DFT results

Task: estimate the r2SCAN with HSE06's shift result for Ta₀.₆₇Ba₀.₃₃O₂ glass (remark: a learned potential made the glass).
Answer: calculated optical gap E_opt from Tauc extrapolation 4.981 eV and RI at 633 nm 1.939

Q: What does r2SCAN with HSE06's shift give for silicon strontium oxynitride glass (Si₀.₉₃Sr₀.₀₇O₀.₁₃₃N₁.₁₉₈) (remark: a learned potential made the glass)?
A: The calculated optical gap E_opt from Tauc extrapolation is 4.617 eV and the RI at 633 nm is 1.990.

Q: What does r2SCAN with HSE06's shift give for silicon aluminum boron oxynitride glass (Si₀.₈₉Al₀.₀₆B₀.₀₅O₀.₃₆₉N₁.₀₅₁) (remark: a learned potential made the glass)?
A: The calculated optical gap E_opt from Tauc extrapolation is 4.761 eV and the RI at 633 nm is 1.906.

Q: What does r2SCAN with HSE06's shift give for Zr₀.₇₄La₀.₂Y₀.₀₆O₁.₈₇ glass (remark: a learned potential made the glass)?
A: The calculated optical gap E_opt from Tauc extrapolation is 5.244 eV and the RI at 633 nm is 2.144.

Q: What does r2SCAN with HSE06's shift give for Si₀.₇₁B₀.₂₃Zr₀.₀₆O₁.₈₉ glass (remark: a learned potential made the glass)?
A: The calculated optical gap E_opt from Tauc extrapolation is 6.241 eV and the RI at 633 nm is 1.504.

Q: What does r2SCAN with HSE06's shift give for Se₀.₇Ge₀.₁₈Te₀.₁₂ glass (remark: a learned potential made the glass; this method failed a lab check: Tauc gap, between like materials)?
A: The calculated optical gap E_opt from Tauc extrapolation is 1.412 eV.

Task: estimate the r2SCAN with HSE06's shift result for zirconium hafnium oxynitride glass (Zr₀.₆Hf₀.₄O₀.₈N₀.₈) (remark: a learned potential made the glass).
Answer: calculated optical gap E_opt from Tauc extrapolation 2.970 eV and RI at 633 nm 2.589

Q: What does r2SCAN with HSE06's shift give for amorphous Y53Hf47 oxide (remark: a learned potential made the glass)?
A: The calculated optical gap E_opt from Tauc extrapolation is 5.506 eV and the RI at 633 nm is 2.017.

Q: What does r2SCAN with HSE06's shift give for Si₀.₆₂Al₀.₂K₀.₁₃Zr₀.₀₅O₁.₇ glass (remark: a learned potential made the glass)?
A: The calculated optical gap E_opt from Tauc extrapolation is 5.952 eV and the RI at 633 nm is 1.509.

Q: What does r2SCAN with HSE06's shift give for Se₀.₄₄Sb₀.₃Ge₀.₂₆ glass (remark: a learned potential made the glass; this method failed a lab check: Tauc gap, between like materials)?
A: The calculated optical gap E_opt from Tauc extrapolation is 0.528 eV.

Q: What does r2SCAN with HSE06's shift give for Zr₀.₄₅Hf₀.₃₆Mg₀.₁₉O₁.₈₁ glass (remark: a learned potential made the glass)?
A: The calculated optical gap E_opt from Tauc extrapolation is 5.217 eV and the RI at 633 nm is 2.097.

Task: estimate the r2SCAN with HSE06's shift result for Se₀.₆₅Sn₀.₁₅As₀.₁₃Ge₀.₀₇ glass (remark: a learned potential made the glass; this method failed a lab check: Tauc gap, between like materials).
Answer: calculated optical gap E_opt from Tauc extrapolation 1.250 eV

Task: estimate the r2SCAN with HSE06's shift result for Te₀.₇₃Ge₀.₂₇ glass (remark: a learned potential made the glass; this method failed a lab check: Tauc gap, between like materials).
Answer: calculated optical gap E_opt from Tauc extrapolation 0.617 eV

Q: What does r2SCAN with HSE06's shift give for Ta₀.₅₂Y₀.₄₈O₂.₀₂ glass (remark: a learned potential made the glass)?
A: The calculated optical gap E_opt from Tauc extrapolation is 5.045 eV and the RI at 633 nm is 2.054.

Q: What does r2SCAN with HSE06's shift give for Al₀.₃₆Zr₀.₃₃Hf₀.₃₁O₁.₈₂ glass (remark: a learned potential made the glass)?
A: The calculated optical gap E_opt from Tauc extrapolation is 5.365 eV and the RI at 633 nm is 2.008.

Q: What does r2SCAN with HSE06's shift give for TiZrOx glass (Ti:Zr = 56:44) (remark: a learned potential made the glass)?
A: The calculated optical gap E_opt from Tauc extrapolation is 4.119 eV and the RI at 633 nm is 2.351.

Q: What does r2SCAN with HSE06's shift give for amorphous Si51Al37B12 oxynitride with 20% N (remark: a learned potential made the glass)?
A: The calculated optical gap E_opt from Tauc extrapolation is 5.861 eV and the RI at 633 nm is 1.652.

Q: What does r2SCAN with HSE06's shift give for Te₀.₆₆Si₀.₃₄ glass (remark: a learned potential made the glass; this method failed a lab check: Tauc gap, between like materials)?
A: The calculated optical gap E_opt from Tauc extrapolation is 1.229 eV.

Task: estimate the r2SCAN with HSE06's shift result for amorphous Zr52Hf27Sr21 oxynitride with 16% N (remark: a learned potential made the glass).
Answer: calculated optical gap E_opt from Tauc extrapolation 3.979 eV and RI at 633 nm 2.168

Q: What does r2SCAN with HSE06's shift give for Te₀.₄₈Ge₀.₂₂Sb₀.₂Se₀.₁ glass (remark: a learned potential made the glass; this method failed a lab check: Tauc gap, between like materials)?
A: The calculated optical gap E_opt from Tauc extrapolation is 0.749 eV.

Q: What does r2SCAN with HSE06's shift give for Te₀.₄₄Ge₀.₃₁As₀.₁₃Se₀.₁₂ glass (remark: a learned potential made the glass; this method failed a lab check: Tauc gap, between like materials)?
A: The calculated optical gap E_opt from Tauc extrapolation is 0.673 eV.

Task: estimate the r2SCAN with HSE06's shift result for Te₀.₅₁Sb₀.₁₈Se₀.₁₇Ge₀.₁₄ glass (remark: a learned potential made the glass; this method failed a lab check: Tauc gap, between like materials).
Answer: calculated optical gap E_opt from Tauc extrapolation 0.785 eV

Task: estimate the r2SCAN with HSE06's shift result for Ta₀.₅₇Nb₀.₂₉Hf₀.₁₄O₂.₄₃ glass (remark: a learned potential made the glass).
Answer: calculated optical gap E_opt from Tauc extrapolation 4.359 eV and RI at 633 nm 2.109

Q: What does r2SCAN with HSE06's shift give for aluminum yttrium silicon oxynitride glass (Al₀.₆₅Y₀.₂₇Si₀.₀₈O₁.₂₉₉N₀.₁₆₁) (remark: a learned potential made the glass)?
A: The calculated optical gap E_opt from Tauc extrapolation is 5.044 eV and the RI at 633 nm is 1.794.

Q: What does r2SCAN with HSE06's shift give for Ta₀.₇₃Ti₀.₂₂Bi₀.₀₅O₂.₃₄ glass (remark: a learned potential made the glass)?
A: The calculated optical gap E_opt from Tauc extrapolation is 4.338 eV and the RI at 633 nm is 2.178.

Task: estimate the r2SCAN with HSE06's shift result for amorphous Hf67Al33 oxide (remark: a learned potential made the glass).
Answer: calculated optical gap E_opt from Tauc extrapolation 5.676 eV and RI at 633 nm 1.980

Q: What does r2SCAN with HSE06's shift give for amorphous La69Sr31 oxide (remark: a learned potential made the glass)?
A: The calculated optical gap E_opt from Tauc extrapolation is 4.365 eV and the RI at 633 nm is 2.001.

Task: estimate the r2SCAN with HSE06's shift result for Ta₀.₇₅Hf₀.₀₇Te₀.₁₈O₂.₃₈ glass (remark: a learned potential made the glass).
Answer: calculated optical gap E_opt from Tauc extrapolation 4.427 eV and RI at 633 nm 2.125

Task: estimate the r2SCAN with HSE06's shift result for boron silicon aluminum oxynitride glass (B₀.₄₂Si₀.₄Al₀.₁₈O₀.₇₁₃N₀.₆₅₈) (remark: a learned potential made the glass).
Answer: calculated optical gap E_opt from Tauc extrapolation 4.995 eV and RI at 633 nm 1.744

Q: What does r2SCAN with HSE06's shift give for Al₀.₅₁Ti₀.₄₉O₁.₇₅ glass (remark: a learned potential made the glass)?
A: The calculated optical gap E_opt from Tauc extrapolation is 4.143 eV and the RI at 633 nm is 2.072.

Task: estimate the r2SCAN with HSE06's shift result for amorphous Ge31Sb11S58 (remark: a learned potential made the glass; this method failed a lab check: Tauc gap, between like materials).
Answer: calculated optical gap E_opt from Tauc extrapolation 1.645 eV

Task: estimate the r2SCAN with HSE06's shift result for Se₀.₆₆As₀.₂₄Sn₀.₁ glass (remark: a learned potential made the glass; this method failed a lab check: Tauc gap, between like materials).
Answer: calculated optical gap E_opt from Tauc extrapolation 1.449 eV